Zr4TeS3 (Pmm2) by r²SCAN -> E_f -1.51 eV per atom
ordered Ba₅Sb₀.₅P₃.₅ (C2) by r2SCAN+rVV10 -> E_f -1.28 eV per atom
Ca1 O3 V1 (R3̄c) by HSE (remark: doubtful: it includes the strain energy of another functional's geometry) -> E_f -2.76 eV per atom
Eu1 Ge4 Ir4 Sr1 (Cmmm) by r²SCAN -> E_f -0.75 eV per atom
Hf3 Mg1 O4 (Pm3̄m) by r²SCAN -> E_f -2.13 eV per atom
Cu1 Sn1 Sr1 (P4/nmm) by HSE -> E_f -0.44 eV per atom
ordered Cd₀.₅Zn₀.₅O (I4̄2d) by MACE-MPA-0 (machine-learned potential) -> E_f -1.35 eV per atom
NiPtAs2 (P-3m1) by SevenNet-0 (machine-learned potential) -> E_f -0.29 eV per atom
Cu1 P1 Ru1 (F4̄3m) by SOGGA -> E_f -0.28 eV per atom
Cd1 Mg2 Te6 Zn3 (P3m1) by PBEsol+D3 (remark: doubtful: it includes the strain energy of another functional's geometry) -> E_f -0.47 eV per atom
Ac1 B1 Li2 Se4 (I4̄2m) by GGA-PBEsol -> E_f -1.16 eV per atom
Au1 Br3 Cs1 Rb3 (Amm2) by GGA-PBEsol -> E_f -1.41 eV per atom